When CaSc2In3 in P4/mmm is calculated with HSE06, the density of electronic states g(E) within roughly 0.2 eV on either side of the Fermi level is 0.467 states/eV per atom.
When Co3Zn in P4/mmm is calculated with r²SCAN+SOC, the density of electronic states g(E) within roughly 0.2 eV on either side of the Fermi level is 0.516 states/eV per atom, the max. atomic spin moment ms is 1.880 μB and the largest orbital moment magnitude on any atom is 0.079 μB.
Measurements on unstrained Co2MnGa (L21, Fm-3m) find an ordered moment of 3 μB (for Mn). When L21 Co2MnGa ((111) in-plane biaxial strain of -2%) is calculated with vdW-DF-cx, the density of electronic states g(E) within roughly 0.2 eV on either side of the Fermi level is 0.544 states/eV per atom, the average Fermi velocity is 1.872 10⁵ m/s, the spin polarization near the Fermi level is 78.34 % and the max. atomic spin moment ms is 2.641 μB.
We ran PBEsol on L12 TiPd3 in Pm-3m (+1.5% biaxial strain in the (111) plane) (remark: doubtful: the average over energy may be far from the value at the Fermi level itself, and can even change the other way) and found that its density of electronic states g(E) within roughly 0.2 eV on either side of the Fermi level is 0.591 states/eV per atom.
We ran MS-B86bl on CaAuInGa in C2/m (under 4.5 GPa) and found that its density of electronic states g(E) within roughly 0.2 eV on either side of the Fermi level is 0.290 states/eV per atom.
We ran r²SCAN-L on MgScTi in P4/nmm (on the lattice of MgScZr) and found that its density of electronic states g(E) within roughly 0.2 eV on either side of the Fermi level is 1.397 states/eV per atom.
When Si2CGe in Pmm2 is calculated with optPBE-vdW, the density of electronic states g(E) within roughly 0.2 eV on either side of the Fermi level is 0.090 states/eV per atom.
We ran PBEsol on TaNi6In in P4/mmm and found that its density of electronic states g(E) within roughly 0.2 eV on either side of the Fermi level is 0.185 states/eV per atom, its arithmetic mean of the Voigt and Reuss shear moduli is 103.0 GPa, its Young's modulus (Voigt–Reuss–Hill average) is 265.1 GPa, its elastic stiffness constant C11 is 310.8 GPa, its elastic stiffness constant C12 is 158.4 GPa and its elastic stiffness constant C13 is 158.0 GPa.